First-principles data

r2SCAN+rVV10 run on O vacancy with 2 La in place of 2 Hf beside it near the interface of amorphous HfO2 on monolayer WS2, z = 1.1 Å into amorphous HfO2, with z = 0 at interface 1 (remark: one site in one model; the defect moves or rebonds away from this site; a lower structure may be missing; a nearby site is lower; a lower state of another sort isn't counted; not checked against measurements) finished: passivation reaction energy (negative if exothermic) exchanging atoms with double hcp La and hcp Hf (Fermi level at mid-gap of monolayer WS2) = 1.50 eV